Simulation summary

Within HSE, a fluorine–aluminum defect pair (F(C)–Al(Si)) in 4H-SiC (P63mc) (4H polytype, charge +1, spin 1/2, on the hexagonal site of Si and the quasi-cubic site of C, about Cs symmetry, nucleus: Si with 4 C at 1.88 to 1.92 Å, 2.91 Å from the atom with the most spin, mean of 2 alike) (remark: this charge is never the stable one; the isotropic part lacks core polarization) is found to have an isotropic hyperfine constant a(²⁹Si) of -18.9 MHz and an anisotropic HF interaction constant b for ²⁹Si (defined by A∥ = a + 2b) of -0.86 MHz.